r2SCAN with a full core hole predicts that an O atom (neighbours Zn at 1.97 Å (which has 4 O), Zn at 2.01 Å (5 O), Zn at 2.01 Å (4 O), In at 2.21 Å (5 O)) in amorphous ternary oxide containing indium and zinc in a mole ratio of 1 to 5 (defect-free, quenched sample 4, 1 eV broadening, energy scale calibrated to ZnO's measured peak) (remark: not checked against measurements; a learned potential made the glass) has an O K-edge absorption cross section at the 1st of 3 peaks of 0.84 Mb, an O K-edge absorption cross section at the 2nd of 3 peaks of 0.87 Mb and a σ<sub>abs</sub> at the 3rd of 3 O K-edge peaks of 0.66 Mb.

LAK with a full core hole on r2SCAN geometries gives an O atom (neighbours Ga at 1.85 Å (which has 4 O), Ga at 1.91 Å (4 O), Ga at 1.96 Å (4 O); 2.23 Å from the defect) at an O vacancy (charge +2; the missing O was bonded to 3 Ga; nearest metals Ga at 1.8 Å, Ga at 2.3 Å, Ga at 2.4 Å, Ga at 2.5 Å and In at 3.5 Å) in amorphous In-Ga oxide (In:Ga = 1:5) (1 eV broadening, energy scale calibrated to ZnO's measured peak) (remark: not checked against measurements; a learned potential made the glass) an O K-edge absorption cross section at the 1st of 2 peaks of 1.46 Mb and an O K-edge absorption cross section at the 2nd of 2 peaks of 0.73 Mb.

r2SCAN with half a core hole predicts that an O atom (neighbours Ga at 1.87 Å (which has 4 O), In at 2.09 Å (6 O), In at 2.22 Å (6 O)) in a-InGaZnO<sub>4</sub> (defect-free, quenched sample 8, 1 eV broadening, energy scale calibrated to ZnO's measured peak) (remark: not checked against measurements; a learned potential made the glass) has an O K-edge absorption cross section at the 1st of 2 peaks of 0.76 Mb and an O K-edge absorption cross section at the 2nd of 2 peaks of 1.18 Mb.